Simulation summary

With HSE06, we obtain for CsBaBi (Pnma) an energy of formation of -0.8 eV/atom.